Co5Ni (No. 12) / DFT-r2SCAN / density 9.13 g cm⁻³ / energy relative to competing phases 26 meV/atom / atomization energy per atom 4.70 eV atom⁻¹ / electronic DOS g(E_F) 0.90 per eV per atom
SbSe2 (C2/m) / r2SCAN+rVV10 / density 5.64 g cm⁻³ / energy relative to competing phases -2 meV/atom / atomization energy per atom 2.98 eV atom⁻¹
CoPSe (No. 61) / r2SCAN+rVV10 / density 6.41 g cm⁻³ / energy relative to competing phases -54 meV/atom / atomization energy per atom 4.25 eV atom⁻¹ [experiment: density = 6.39 g/cm³ (pararammelsbergite type, 298 K, X-ray density)]
CrI3 (No. 193) / r2SCAN+U+rVV10 / density 5.05 g cm⁻³ / energy relative to competing phases 37 meV/atom [experiment: CrI3 (phase not stated): density = 5.32 g/cm³ (298 K)]
TiCuIn (No. 194) / DFT-r2SCAN / density 7.51 g cm⁻³ / energy relative to competing phases 58 meV/atom / atomization energy per atom 3.81 eV atom⁻¹ / electronic DOS g(E_F) 0.71 per eV per atom
LaMgAg (P-62m) / DFT-r2SCAN / density 5.71 g cm⁻³ / energy relative to competing phases -18 meV/atom / atomization energy per atom 3.11 eV atom⁻¹ / electronic DOS g(E_F) 1.04 per eV per atom
Ba3As4O12 (No. 229) / DFT-r2SCAN / density 6.31 g cm⁻³ / energy relative to competing phases 448 meV/atom / atomization energy per atom 4.42 eV atom⁻¹ / electronic DOS g(E_F) 0.07 per eV per atom
Ca4Ga3Si (No. 25) / DFT-r2SCAN / density 3.23 g cm⁻³ / energy relative to competing phases 10 meV/atom / atomization energy per atom 3.26 eV atom⁻¹ / electronic DOS g(E_F) 0.55 per eV per atom